Formula, Space group, Case, Theory, Result, observed
beta-manganese dioxide, -, "double counting: following, bands: pbesol, kelvin: 600", "PBEsol+DMFT at 600 K with no U on the anions, paramagnetic", "paramagnetic DMFT band gap 0.9 eV; max. long-lived local moment m_z (DMFT, PM phase) 2.78 μ_B; maximum DMFT instantaneous local moment √⟨m_z²⟩ 3.03 μ_B", "MnO2 (β, P42/mnm): band gap = 0.26 eV"
TiAg4, #87, -, r²SCAN, volume 17 A^3/atom, -
LiCr2NbVO8, #9, -, "a learned potential, on a structure that the potential relaxed and DFT didn't", "MLIP-relaxed volume (no DFT relaxation) 11.12 A^3/atom; MLIP formation energy (MLIP-relaxed structure, no DFT relaxation) -2.430 eV atom⁻¹; machine-learned force field energy above the hull of competing phases (MLFF-optimised geometry, not optimised by DFT) 114 meV atom⁻¹", -
Ca2Nd2Cu3O8, I4/mmm, -, r2SCAN linear response, magnon bandwidth from linear-response theory 605 meV; Weiss temperature from linear-response exchange parameters -306 K; linear-response magnon speed 183.1 km s⁻¹; linear-response MFA antiferromagnetic transition temperature T_N 467 K, -
CoMn2S3, #9, -, r2SCAN+rVV10, volume 20 A^3/atom, -
Ru2VO6, #14, -, r2SCAN+U, E_form -1.7 eV atom⁻¹, -
Cu5InO4, #60, -, r²SCAN, crystallographic density D_x 6.63 g/cm3; signed distance to the hull of all other phases (positive above) 57 meV atom⁻¹; cohesion energy 4.11 eV atom⁻¹, -
SrCoPd, #62, -, r²SCAN, crystallographic density D_x 6.40 g/cm3; signed distance to the hull of all other phases (positive above) 354 meV atom⁻¹; cohesion energy 3.59 eV atom⁻¹; electronic density of states at the Fermi level N(E_F) 0.39 per eV per atom, -